Relaxed structures from a DFT study of CoCp2 adsorbed on bare rutile TiO2(110)

They can include metastable forms and reference structures, such as a clean host or a free molecule. Learned potentials proposed many of the starting structures, and made any amorphous part.

A slab (C10CoH22O78Ti36, net moment 1 μB), relaxed in r2SCAN+rVV10 with the first 54 atoms held:
147
Lattice="10.9719 0 0 3.3121 10.4601 0 0 0 31" pbc="T T F"
H 0.693 0.504 5
H 3.074 2.247 5
H 5.455 3.991 5
H 7.835 5.734 5
H 10.216 7.477 5
H 12.597 9.221 5
H 6.201 1.511 5.433
O 2.484 1.582 5.391
O 4.865 3.325 5.391
H 8.581 3.255 5.433
H 10.962 4.998 5.433
O 7.245 5.068 5.391
H 2.371 6.741 5.433
O 9.626 6.812 5.391
H 4.751 8.485 5.433
O 12.007 8.555 5.391
H 7.132 10.228 5.433
O 3.415 10.299 5.391
O 6.676 0.872 6.001
O 9.057 2.615 6.001
O 11.438 4.358 6.001
O 2.846 6.102 6.001
O 5.227 7.845 6.001
O 7.608 9.588 6.001
Ti 0 0 7.27
Ti 5.486 0 7.27
O 9.032 0.152 7.27
O 4.321 1.591 7.27
Ti 2.381 1.743 7.27
Ti 7.867 1.743 7.27
O 11.413 1.895 7.27
O 6.701 3.335 7.27
Ti 4.761 3.487 7.27
Ti 10.247 3.487 7.27
O 2.821 3.639 7.27
O 9.082 5.078 7.27
Ti 1.656 5.23 7.27
Ti 7.142 5.23 7.27
O 5.202 5.382 7.27
O 11.463 6.821 7.27
Ti 4.037 6.973 7.27
Ti 9.523 6.973 7.27
O 7.583 7.125 7.27
O 2.871 8.565 7.27
Ti 6.417 8.717 7.27
Ti 11.903 8.717 7.27
O 9.963 8.869 7.27
O 5.252 10.308 7.27
O 6.676 0.872 8.538
O 9.057 2.615 8.538
O 11.438 4.358 8.538
O 2.846 6.102 8.538
O 5.227 7.845 8.538
O 7.608 9.588 8.538
O 2.401 1.731 9.306
O 4.782 3.475 9.306
O 7.16 5.216 9.305
O 9.541 6.959 9.301
O 11.926 8.707 9.301
O 3.335 10.45 9.305
Ti 1.212 0.863 10.469
Ti 3.59 2.606 10.466
Ti 5.969 4.347 10.469
Ti 8.348 6.09 10.462
Ti 10.733 7.835 10.453
Ti 13.116 9.582 10.462
O 8.642 0.696 10.557
O 4.74 1.028 10.57
O 11.022 2.439 10.559
O 7.121 2.772 10.572
O 2.431 4.182 10.558
O 9.501 4.515 10.57
O 4.812 5.926 10.559
O 11.882 6.259 10.567
O 7.192 7.668 10.557
O 3.292 8.002 10.57
O 9.573 9.412 10.554
O 5.672 9.745 10.572
Ti 6.691 0.861 10.678
Ti 9.072 2.604 10.676
Ti 11.453 4.348 10.678
Ti 2.862 6.091 10.678
Ti 5.242 7.834 10.676
Ti 7.624 9.578 10.677
O 9.539 6.97 11.841
O 11.915 8.71 11.841
O 2.395 1.738 11.854
O 4.775 3.48 11.854
O 7.157 5.225 11.853
O 3.325 10.453 11.854
O 6.693 0.856 12.546
O 9.075 2.6 12.548
O 11.458 4.344 12.546
O 2.864 6.085 12.546
O 5.246 7.83 12.548
O 7.628 9.574 12.546
Ti 2.397 1.733 13.641
Ti 4.778 3.477 13.641
Ti 7.16 5.22 13.64
Ti 9.539 6.964 13.621
Ti 11.92 8.706 13.622
Ti 3.328 10.449 13.64
O 9.075 0.097 13.987
O 4.309 1.619 13.981
Ti 7.884 1.74 14.005
O 11.459 1.843 13.986
O 6.69 3.364 13.979
Ti 10.265 3.468 14.005
O 2.868 3.587 13.989
O 9.074 5.11 13.979
Ti 1.677 5.214 14.001
O 5.25 5.33 13.986
O 11.45 6.851 13.986
Ti 4.062 6.96 14.005
O 7.634 7.076 13.988
O 2.855 8.591 13.98
Ti 6.428 8.708 14.005
O 10.012 8.815 13.994
O 5.24 10.337 13.979
Ti 8.812 10.455 14
O 6.697 0.852 15.094
O 9.073 2.605 15.091
O 11.448 4.358 15.094
O 2.855 6.099 15.094
O 5.243 7.835 15.091
O 7.631 9.57 15.094
H 10.254 5.788 16.257
H 12.813 7.654 16.265
H 8.615 8.019 16.286
H 11.174 9.885 16.275
C 9.821 6.294 17.112
C 8.978 7.441 17.127
C 12.457 8.223 17.116
C 11.614 9.37 17.121
Co 10.722 7.826 18.123
C 10.091 5.931 18.466
C 8.73 7.782 18.493
C 12.718 7.865 18.474
C 11.357 9.716 18.483
H 7.406 0.063 18.807
H 10.733 5.12 18.774
H 2.327 7.013 18.789
H 8.152 8.63 18.824
C 9.399 6.836 19.322
C 12.057 8.801 19.321
H 9.426 6.841 20.4
H 12.04 8.783 20.399

A slab (C10CoH22O78Ti36, net moment 1 μB), relaxed in r2SCAN+rVV10 with the first 54 atoms held:
147
Lattice="10.9719 0 0 3.3121 10.4601 0 0 0 31" pbc="T T F"
H 0.693 0.504 5
H 3.074 2.247 5
H 5.455 3.991 5
H 7.835 5.734 5
H 10.216 7.477 5
H 12.597 9.221 5
H 6.201 1.511 5.433
O 2.484 1.582 5.391
O 4.865 3.325 5.391
H 8.581 3.255 5.433
H 10.962 4.998 5.433
O 7.245 5.068 5.391
H 2.371 6.741 5.433
O 9.626 6.812 5.391
H 4.751 8.485 5.433
O 12.007 8.555 5.391
H 7.132 10.228 5.433
O 3.415 10.299 5.391
O 6.676 0.872 6.001
O 9.057 2.615 6.001
O 11.438 4.358 6.001
O 2.846 6.102 6.001
O 5.227 7.845 6.001
O 7.608 9.588 6.001
Ti 0 0 7.27
Ti 5.486 0 7.27
O 9.032 0.152 7.27
O 4.321 1.591 7.27
Ti 2.381 1.743 7.27
Ti 7.867 1.743 7.27
O 11.413 1.895 7.27
O 6.701 3.335 7.27
Ti 4.761 3.487 7.27
Ti 10.247 3.487 7.27
O 2.821 3.639 7.27
O 9.082 5.078 7.27
Ti 1.656 5.23 7.27
Ti 7.142 5.23 7.27
O 5.202 5.382 7.27
O 11.463 6.821 7.27
Ti 4.037 6.973 7.27
Ti 9.523 6.973 7.27
O 7.583 7.125 7.27
O 2.871 8.565 7.27
Ti 6.417 8.717 7.27
Ti 11.903 8.717 7.27
O 9.963 8.869 7.27
O 5.252 10.308 7.27
O 6.676 0.872 8.538
O 9.057 2.615 8.538
O 11.438 4.358 8.538
O 2.846 6.102 8.538
O 5.227 7.845 8.538
O 7.608 9.588 8.538
O 2.401 1.73 9.307
O 4.782 3.475 9.306
O 7.161 5.216 9.305
O 9.541 6.959 9.3
O 11.927 8.706 9.301
O 3.336 10.45 9.306
Ti 1.207 0.871 10.468
Ti 3.589 2.61 10.466
Ti 5.969 4.348 10.47
Ti 8.347 6.094 10.461
Ti 10.731 7.84 10.452
Ti 13.117 9.582 10.464
O 8.643 0.696 10.557
O 4.741 1.029 10.57
O 11.023 2.438 10.559
O 7.122 2.772 10.572
O 2.431 4.182 10.557
O 9.502 4.515 10.571
O 4.812 5.926 10.559
O 11.882 6.259 10.567
O 7.192 7.668 10.557
O 3.292 8.002 10.57
O 9.574 9.412 10.554
O 5.673 9.745 10.572
Ti 6.691 0.86 10.677
Ti 9.07 2.605 10.676
Ti 11.45 4.354 10.678
Ti 2.862 6.091 10.678
Ti 5.242 7.837 10.675
Ti 7.619 9.582 10.677
O 9.539 6.969 11.842
O 11.916 8.709 11.841
O 2.396 1.738 11.854
O 4.776 3.48 11.854
O 7.158 5.225 11.853
O 3.325 10.453 11.853
O 6.694 0.856 12.546
O 9.076 2.6 12.548
O 11.458 4.344 12.547
O 2.864 6.085 12.547
O 5.246 7.831 12.548
O 7.628 9.575 12.546
Ti 2.399 1.733 13.641
Ti 4.779 3.476 13.641
Ti 7.161 5.22 13.64
Ti 9.54 6.963 13.621
Ti 11.921 8.705 13.623
Ti 3.329 10.449 13.641
O 9.076 0.096 13.988
O 4.31 1.62 13.981
Ti 7.886 1.74 14.005
O 11.46 1.843 13.986
O 6.691 3.364 13.979
Ti 10.267 3.469 14.005
O 2.869 3.587 13.989
O 9.075 5.11 13.979
Ti 1.68 5.214 14.001
O 5.25 5.33 13.986
O 11.45 6.852 13.987
Ti 4.064 6.96 14.005
O 7.635 7.076 13.987
O 2.856 8.591 13.981
Ti 6.429 8.709 14.004
O 10.013 8.816 13.994
O 5.24 10.336 13.98
Ti 8.814 10.454 14
O 6.699 0.853 15.094
O 9.074 2.606 15.091
O 11.45 4.357 15.095
O 2.856 6.1 15.095
O 5.245 7.835 15.091
O 7.632 9.571 15.094
H 10.277 5.799 16.263
H 12.836 7.665 16.285
H 8.636 8.027 16.279
H 11.194 9.893 16.275
C 9.839 6.306 17.115
C 8.995 7.451 17.123
C 12.474 8.237 17.131
C 11.629 9.382 17.126
Co 10.733 7.841 18.128
C 10.103 5.946 18.472
C 8.739 7.795 18.486
C 12.726 7.886 18.493
C 11.363 9.735 18.485
H 7.408 0.082 18.8
H 10.744 5.137 18.785
H 2.334 7.035 18.816
H 8.157 8.643 18.812
C 9.404 6.852 19.321
C 12.058 8.824 19.331
H 9.426 6.859 20.4
H 12.033 8.811 20.41

A slab (C10CoH22O78Ti36, net moment 1 μB), relaxed in r2SCAN+rVV10 with the first 54 atoms held:
147
Lattice="10.9719 0 0 3.3121 10.4601 0 0 0 31" pbc="T T F"
H 0.693 0.504 5
H 3.074 2.247 5
H 5.455 3.991 5
H 7.835 5.734 5
H 10.216 7.477 5
H 12.597 9.221 5
H 6.201 1.511 5.433
O 2.484 1.582 5.391
O 4.865 3.325 5.391
H 8.581 3.255 5.433
H 10.962 4.998 5.433
O 7.245 5.068 5.391
H 2.371 6.741 5.433
O 9.626 6.812 5.391
H 4.751 8.485 5.433
O 12.007 8.555 5.391
H 7.132 10.228 5.433
O 3.415 10.299 5.391
O 6.676 0.872 6.001
O 9.057 2.615 6.001
O 11.438 4.358 6.001
O 2.846 6.102 6.001
O 5.227 7.845 6.001
O 7.608 9.588 6.001
Ti 0 0 7.27
Ti 5.486 0 7.27
O 9.032 0.152 7.27
O 4.321 1.591 7.27
Ti 2.381 1.743 7.27
Ti 7.867 1.743 7.27
O 11.413 1.895 7.27
O 6.701 3.335 7.27
Ti 4.761 3.487 7.27
Ti 10.247 3.487 7.27
O 2.821 3.639 7.27
O 9.082 5.078 7.27
Ti 1.656 5.23 7.27
Ti 7.142 5.23 7.27
O 5.202 5.382 7.27
O 11.463 6.821 7.27
Ti 4.037 6.973 7.27
Ti 9.523 6.973 7.27
O 7.583 7.125 7.27
O 2.871 8.565 7.27
Ti 6.417 8.717 7.27
Ti 11.903 8.717 7.27
O 9.963 8.869 7.27
O 5.252 10.308 7.27
O 6.676 0.872 8.538
O 9.057 2.615 8.538
O 11.438 4.358 8.538
O 2.846 6.102 8.538
O 5.227 7.845 8.538
O 7.608 9.588 8.538
O 2.402 1.73 9.305
O 4.783 3.474 9.306
O 7.164 5.218 9.305
O 9.546 6.962 9.306
O 11.922 8.702 9.306
O 3.333 10.447 9.305
Ti 1.206 0.861 10.462
Ti 3.59 2.606 10.464
Ti 5.973 4.352 10.463
Ti 8.356 6.096 10.467
Ti 10.732 7.837 10.473
Ti 13.109 9.576 10.467
O 8.642 0.697 10.555
O 4.741 1.028 10.568
O 11.021 2.437 10.554
O 7.123 2.772 10.568
O 2.432 4.181 10.553
O 9.504 4.514 10.569
O 4.814 5.926 10.554
O 11.883 6.257 10.575
O 7.191 7.669 10.555
O 3.292 8 10.569
O 9.573 9.413 10.556
O 5.671 9.744 10.569
Ti 6.692 0.862 10.675
Ti 9.072 2.605 10.681
Ti 11.453 4.346 10.677
Ti 2.863 6.09 10.677
Ti 5.242 7.835 10.681
Ti 7.622 9.578 10.675
O 2.394 1.737 11.849
O 4.777 3.481 11.849
O 11.92 8.718 11.85
O 3.327 10.452 11.85
O 7.158 5.224 11.85
O 9.529 6.968 11.85
O 6.697 0.86 12.538
O 9.077 2.602 12.546
O 11.46 4.329 12.539
O 2.878 6.08 12.539
O 5.245 7.829 12.546
O 7.623 9.573 12.539
Ti 2.397 1.73 13.635
Ti 4.781 3.476 13.635
Ti 7.162 5.218 13.638
Ti 9.54 6.964 13.645
Ti 11.919 8.706 13.645
Ti 3.33 10.446 13.637
O 11.459 6.838 13.918
O 9.084 0.102 13.986
O 4.309 1.62 13.968
Ti 7.885 1.733 14.009
O 11.462 1.839 13.986
O 6.69 3.362 13.974
Ti 10.265 3.469 14.01
O 2.872 3.583 13.979
O 9.07 5.105 13.987
Ti 1.68 5.21 13.987
O 5.253 5.327 13.986
Ti 4.061 6.96 14.009
O 7.627 7.069 13.987
O 2.861 8.593 13.987
Ti 6.435 8.705 14.01
O 10.011 8.816 13.957
O 5.241 10.336 13.974
Ti 8.812 10.454 13.986
O 6.687 0.86 15.082
O 9.075 2.601 15.093
O 11.458 4.352 15.085
O 2.858 6.088 15.085
O 5.246 7.832 15.093
O 7.628 9.583 15.083
H 12.728 7.378 16.633
H 10.577 5.8 16.661
C 10.552 6.875 16.772
C 11.711 7.726 16.756
C 9.407 7.698 16.941
C 11.273 9.067 16.914
H 8.38 7.371 17.009
H 11.893 9.95 16.96
C 9.856 9.044 17.084
H 9.226 9.904 17.236
Co 10.718 7.901 18.53
H 13.016 6.948 19.799
H 10.785 5.443 19.858
C 10.83 6.509 20.022
C 12.017 7.309 19.991
C 11.645 8.662 20.208
H 12.307 9.513 20.203
H 8.687 7.076 20.292
C 9.724 7.368 20.254
C 10.223 8.704 20.33
H 9.626 9.595 20.456

A slab (C10CoH22O78Ti36, net moment 1 μB), relaxed in r2SCAN+rVV10 with the first 54 atoms held:
147
Lattice="10.9719 0 0 3.3121 10.4601 0 0 0 31" pbc="T T F"
H 0.693 0.504 5
H 3.074 2.247 5
H 5.455 3.991 5
H 7.835 5.734 5
H 10.216 7.477 5
H 12.597 9.221 5
H 6.201 1.511 5.433
O 2.484 1.582 5.391
O 4.865 3.325 5.391
H 8.581 3.255 5.433
H 10.962 4.998 5.433
O 7.245 5.068 5.391
H 2.371 6.741 5.433
O 9.626 6.812 5.391
H 4.751 8.485 5.433
O 12.007 8.555 5.391
H 7.132 10.228 5.433
O 3.415 10.299 5.391
O 6.676 0.872 6.001
O 9.057 2.615 6.001
O 11.438 4.358 6.001
O 2.846 6.102 6.001
O 5.227 7.845 6.001
O 7.608 9.588 6.001
Ti 0 0 7.27
Ti 5.486 0 7.27
O 9.032 0.152 7.27
O 4.321 1.591 7.27
Ti 2.381 1.743 7.27
Ti 7.867 1.743 7.27
O 11.413 1.895 7.27
O 6.701 3.335 7.27
Ti 4.761 3.487 7.27
Ti 10.247 3.487 7.27
O 2.821 3.639 7.27
O 9.082 5.078 7.27
Ti 1.656 5.23 7.27
Ti 7.142 5.23 7.27
O 5.202 5.382 7.27
O 11.463 6.821 7.27
Ti 4.037 6.973 7.27
Ti 9.523 6.973 7.27
O 7.583 7.125 7.27
O 2.871 8.565 7.27
Ti 6.417 8.717 7.27
Ti 11.903 8.717 7.27
O 9.963 8.869 7.27
O 5.252 10.308 7.27
O 6.676 0.872 8.538
O 9.057 2.615 8.538
O 11.438 4.358 8.538
O 2.846 6.102 8.538
O 5.227 7.845 8.538
O 7.608 9.588 8.538
O 2.402 1.731 9.305
O 4.783 3.475 9.305
O 7.165 5.218 9.307
O 9.541 6.958 9.306
O 11.923 8.704 9.305
O 3.332 10.447 9.306
Ti 1.21 0.862 10.464
Ti 3.593 2.608 10.462
Ti 5.975 4.351 10.469
Ti 8.351 6.091 10.473
Ti 10.728 7.832 10.466
Ti 13.11 9.577 10.463
O 8.64 0.693 10.554
O 4.742 1.029 10.569
O 11.023 2.438 10.554
O 7.122 2.771 10.569
O 2.433 4.183 10.554
O 9.503 4.514 10.574
O 4.81 5.925 10.555
O 11.883 6.257 10.569
O 7.192 7.669 10.556
O 3.29 8.001 10.568
O 9.573 9.414 10.555
O 5.672 9.745 10.568
Ti 6.691 0.861 10.681
Ti 9.072 2.602 10.676
Ti 11.454 4.347 10.678
Ti 2.861 6.091 10.68
Ti 5.242 7.833 10.674
Ti 7.624 9.578 10.676
O 2.396 1.738 11.848
O 4.777 3.479 11.85
O 9.539 6.974 11.849
O 3.325 10.453 11.849
O 7.149 5.223 11.852
O 11.917 8.709 11.85
O 6.696 0.856 12.546
O 9.079 2.587 12.539
O 11.468 4.337 12.54
O 2.862 6.087 12.545
O 5.242 7.83 12.537
O 7.627 9.577 12.54
Ti 2.399 1.733 13.635
Ti 4.78 3.473 13.637
Ti 7.158 5.219 13.649
Ti 9.537 6.961 13.643
Ti 11.919 8.702 13.638
Ti 3.328 10.446 13.635
O 9.079 5.097 13.921
O 9.08 0.096 13.985
O 4.308 1.618 13.975
Ti 7.884 1.723 14.007
O 11.461 1.838 13.978
O 6.687 3.36 13.984
Ti 10.269 3.465 13.987
O 2.87 3.583 13.985
Ti 1.677 5.217 14.012
O 5.245 5.325 13.984
O 11.451 6.85 13.986
Ti 4.051 6.962 14.005
O 7.629 7.072 13.957
O 2.858 8.592 13.974
Ti 6.431 8.709 13.987
O 10.014 8.817 13.988
O 5.239 10.337 13.969
Ti 8.815 10.447 14.013
O 6.693 0.861 15.093
O 9.076 2.609 15.084
O 11.448 4.343 15.085
O 2.867 6.088 15.093
O 5.243 7.841 15.08
O 7.618 9.572 15.085
H 7.847 3.932 16.621
C 7.928 5.003 16.745
H 10.15 5.281 16.744
C 9.167 5.724 16.824
H 5.81 5.725 16.881
C 6.868 5.939 16.878
C 8.865 7.105 16.976
C 7.449 7.231 17.069
H 9.574 7.913 17.078
H 6.903 8.15 17.205
Co 8.095 5.979 18.536
H 7.988 3.487 19.802
H 10.259 4.924 19.948
C 8.051 4.546 19.998
H 5.913 5.174 20.113
C 9.26 5.312 20.072
C 6.958 5.434 20.163
C 8.911 6.67 20.301
C 7.488 6.753 20.315
H 9.597 7.5 20.369
H 6.909 7.657 20.418

A slab (C10CoH22O78Ti36, net moment 1 μB), relaxed in r2SCAN+rVV10 with the first 54 atoms held:
147
Lattice="10.9719 0 0 3.3121 10.4601 0 0 0 31" pbc="T T F"
H 0.693 0.504 5
H 3.074 2.247 5
H 5.455 3.991 5
H 7.835 5.734 5
H 10.216 7.477 5
H 12.597 9.221 5
H 6.201 1.511 5.433
O 2.484 1.582 5.391
O 4.865 3.325 5.391
H 8.581 3.255 5.433
H 10.962 4.998 5.433
O 7.245 5.068 5.391
H 2.371 6.741 5.433
O 9.626 6.812 5.391
H 4.751 8.485 5.433
O 12.007 8.555 5.391
H 7.132 10.228 5.433
O 3.415 10.299 5.391
O 6.676 0.872 6.001
O 9.057 2.615 6.001
O 11.438 4.358 6.001
O 2.846 6.102 6.001
O 5.227 7.845 6.001
O 7.608 9.588 6.001
Ti 0 0 7.27
Ti 5.486 0 7.27
O 9.032 0.152 7.27
O 4.321 1.591 7.27
Ti 2.381 1.743 7.27
Ti 7.867 1.743 7.27
O 11.413 1.895 7.27
O 6.701 3.335 7.27
Ti 4.761 3.487 7.27
Ti 10.247 3.487 7.27
O 2.821 3.639 7.27
O 9.082 5.078 7.27
Ti 1.656 5.23 7.27
Ti 7.142 5.23 7.27
O 5.202 5.382 7.27
O 11.463 6.821 7.27
Ti 4.037 6.973 7.27
Ti 9.523 6.973 7.27
O 7.583 7.125 7.27
O 2.871 8.565 7.27
Ti 6.417 8.717 7.27
Ti 11.903 8.717 7.27
O 9.963 8.869 7.27
O 5.252 10.308 7.27
O 6.676 0.872 8.538
O 9.057 2.615 8.538
O 11.438 4.358 8.538
O 2.846 6.102 8.538
O 5.227 7.845 8.538
O 7.608 9.588 8.538
O 2.401 1.733 9.306
O 4.782 3.476 9.305
O 7.164 5.221 9.306
O 9.54 6.961 9.306
O 11.922 8.705 9.305
O 3.332 10.449 9.305
Ti 1.208 0.864 10.464
Ti 3.593 2.609 10.463
Ti 5.974 4.354 10.466
Ti 8.351 6.095 10.473
Ti 10.727 7.835 10.469
Ti 13.11 9.578 10.462
O 8.641 0.696 10.556
O 4.742 1.031 10.566
O 11.022 2.439 10.556
O 7.121 2.771 10.567
O 2.432 4.184 10.556
O 9.502 4.515 10.569
O 4.811 5.928 10.556
O 11.885 6.259 10.568
O 7.192 7.67 10.563
O 3.289 8.002 10.566
O 9.572 9.414 10.557
O 5.671 9.747 10.566
Ti 6.691 0.862 10.681
Ti 9.071 2.605 10.676
Ti 11.453 4.35 10.675
Ti 2.861 6.092 10.681
Ti 5.24 7.837 10.678
Ti 7.622 9.581 10.676
O 2.396 1.738 11.849
O 7.155 5.217 11.849
O 3.326 10.454 11.849
O 4.776 3.483 11.85
O 9.545 6.968 11.851
O 11.916 8.712 11.85
O 6.694 0.857 12.546
O 9.074 2.598 12.54
O 11.459 4.345 12.538
O 2.868 6.088 12.546
O 5.232 7.838 12.54
O 7.623 9.588 12.539
Ti 2.399 1.736 13.635
Ti 4.779 3.48 13.637
Ti 7.161 5.221 13.643
Ti 9.54 6.962 13.647
Ti 11.918 8.709 13.637
Ti 3.327 10.45 13.635
O 7.621 7.085 13.923
O 9.08 0.102 13.982
O 4.308 1.625 13.978
Ti 7.885 1.734 14.012
O 11.46 1.844 13.976
O 6.686 3.363 13.981
Ti 10.27 3.472 13.988
O 2.869 3.588 13.98
O 9.07 5.108 13.953
Ti 1.677 5.22 14.007
O 5.249 5.331 13.993
O 11.455 6.855 13.979
Ti 4.05 6.965 14.011
O 2.857 8.597 13.979
Ti 6.43 8.716 13.987
O 10.012 8.819 13.993
O 5.238 10.341 13.971
Ti 8.817 10.457 14.008
O 6.692 0.864 15.093
O 9.079 2.61 15.085
O 11.454 4.343 15.081
O 2.859 6.095 15.093
O 5.25 7.838 15.086
O 7.621 9.575 15.084
H 8.656 8.184 16.601
H 6.454 6.679 16.694
C 8.65 7.111 16.737
C 7.463 6.302 16.793
C 9.771 6.254 16.89
H 10.811 6.544 16.911
C 7.861 4.95 16.97
H 7.212 4.092 17.064
C 9.281 4.927 17.087
H 9.888 4.05 17.24
Co 8.52 6.143 18.53
H 8.409 8.65 19.754
H 6.255 7.042 19.894
C 7.279 6.737 20.04
C 8.425 7.593 19.967
H 10.605 7.141 20.132
C 9.583 6.798 20.169
C 7.73 5.414 20.29
C 9.157 5.444 20.33
H 7.112 4.533 20.361
H 9.804 4.59 20.457

A slab (C10CoH22O78Ti36, net moment 1 μB), relaxed in r2SCAN+rVV10 with the first 54 atoms held:
147
Lattice="10.9719 0 0 3.3121 10.4601 0 0 0 31" pbc="T T F"
H 0.693 0.504 5
H 3.074 2.247 5
H 5.455 3.991 5
H 7.835 5.734 5
H 10.216 7.477 5
H 12.597 9.221 5
H 6.201 1.511 5.433
O 2.484 1.582 5.391
O 4.865 3.325 5.391
H 8.581 3.255 5.433
H 10.962 4.998 5.433
O 7.245 5.068 5.391
H 2.371 6.741 5.433
O 9.626 6.812 5.391
H 4.751 8.485 5.433
O 12.007 8.555 5.391
H 7.132 10.228 5.433
O 3.415 10.299 5.391
O 6.676 0.872 6.001
O 9.057 2.615 6.001
O 11.438 4.358 6.001
O 2.846 6.102 6.001
O 5.227 7.845 6.001
O 7.608 9.588 6.001
Ti 0 0 7.27
Ti 5.486 0 7.27
O 9.032 0.152 7.27
O 4.321 1.591 7.27
Ti 2.381 1.743 7.27
Ti 7.867 1.743 7.27
O 11.413 1.895 7.27
O 6.701 3.335 7.27
Ti 4.761 3.487 7.27
Ti 10.247 3.487 7.27
O 2.821 3.639 7.27
O 9.082 5.078 7.27
Ti 1.656 5.23 7.27
Ti 7.142 5.23 7.27
O 5.202 5.382 7.27
O 11.463 6.821 7.27
Ti 4.037 6.973 7.27
Ti 9.523 6.973 7.27
O 7.583 7.125 7.27
O 2.871 8.565 7.27
Ti 6.417 8.717 7.27
Ti 11.903 8.717 7.27
O 9.963 8.869 7.27
O 5.252 10.308 7.27
O 6.676 0.872 8.538
O 9.057 2.615 8.538
O 11.438 4.358 8.538
O 2.846 6.102 8.538
O 5.227 7.845 8.538
O 7.608 9.588 8.538
O 2.404 1.733 9.301
O 4.784 3.476 9.305
O 7.162 5.217 9.306
O 9.543 6.961 9.306
O 11.921 8.703 9.305
O 3.33 10.446 9.301
Ti 1.209 0.863 10.453
Ti 3.593 2.609 10.462
Ti 5.972 4.351 10.469
Ti 8.351 6.093 10.466
Ti 10.729 7.835 10.469
Ti 13.109 9.577 10.462
O 8.641 0.695 10.557
O 4.741 1.029 10.57
O 11.023 2.438 10.554
O 7.121 2.771 10.572
O 2.432 4.182 10.557
O 9.502 4.515 10.57
O 4.811 5.925 10.559
O 11.883 6.258 10.572
O 7.192 7.669 10.558
O 3.291 8.001 10.57
O 9.573 9.412 10.559
O 5.672 9.745 10.567
Ti 6.691 0.861 10.675
Ti 9.072 2.605 10.677
Ti 11.452 4.348 10.678
Ti 2.861 6.091 10.675
Ti 5.242 7.835 10.678
Ti 7.622 9.578 10.678
O 2.392 1.736 11.841
O 3.328 10.456 11.841
O 4.774 3.479 11.854
O 7.157 5.224 11.854
O 9.536 6.966 11.854
O 11.919 8.711 11.853
O 6.694 0.856 12.548
O 9.077 2.601 12.546
O 11.455 4.342 12.547
O 2.865 6.086 12.548
O 5.247 7.83 12.546
O 7.625 9.572 12.547
Ti 2.397 1.732 13.622
Ti 4.777 3.474 13.641
Ti 7.158 5.218 13.641
Ti 9.539 6.962 13.641
Ti 11.921 8.706 13.64
Ti 3.329 10.449 13.621
O 9.083 0.101 13.986
O 4.304 1.617 13.981
Ti 7.875 1.733 14.004
O 11.46 1.841 13.993
O 6.688 3.362 13.979
Ti 10.259 3.479 14.001
O 2.864 3.582 13.988
O 9.07 5.105 13.982
Ti 1.672 5.224 14.006
O 5.248 5.329 13.986
O 11.45 6.849 13.979
Ti 4.053 6.953 14.004
O 7.629 7.073 13.989
O 2.862 8.596 13.979
Ti 6.437 8.698 14.001
O 10.011 8.816 13.986
O 5.238 10.337 13.986
Ti 8.821 10.445 14.006
O 6.692 0.86 15.091
O 9.079 2.595 15.094
O 11.458 4.338 15.095
O 2.862 6.091 15.091
O 5.237 7.843 15.094
O 7.616 9.584 15.095
H 3.264 0.655 16.27
H 10.046 1.017 16.274
H 1.629 2.888 16.276
H 4.02 9.244 16.268
C 10.402 0.443 17.121
C 2.907 1.225 17.119
C 2.066 2.373 17.123
C 3.583 9.755 17.118
Co 1.169 0.831 18.125
C 10.147 0.793 18.482
C 3.165 0.867 18.479
C 1.807 2.721 18.484
C 3.844 9.4 18.477
H 3.744 0.014 18.796
H 9.568 1.645 18.805
H 1.169 3.529 18.806
H 4.483 8.59 18.794
C 2.504 1.805 19.324
C 14.121 10.312 19.322
H 2.485 1.787 20.402
H 14.142 10.324 20.4
